DFT results

| crystal | theory | energy relative to the R3m structure [meV/atom] |
|---|---|---|
| 2H-carborundum | PET-MAD-S 1.6 (machine-learned potential) | 10.66 |